Computed values

Q: What does revPBE give for a sheet of MoSeTe (+1.5% uniaxial strain in its plane, at right angles to a shortest lattice vector)?
A: The electron effective mass m* is 0.58 m_0.

Measurements on ZnS (F-43m) find a band gap of 3.67 eV (cubic, 298 K).
Task: estimate the DFT-HSE06 result for zinc-blende ZnS (F4̄3m, no. 216).
Answer: calculated electronic band gap 3.4 eV

Task: estimate the SevenNet-0 (machine-learned potential) result for GePtF₆ (R3̄m, no. 166).
Answer: V/N 17 Å³ per atom

Task: estimate the MACE-MPA-0 (machine-learned potential) result for MgZnSSe (P3m1).
Answer: V/N 24 Å³ per atom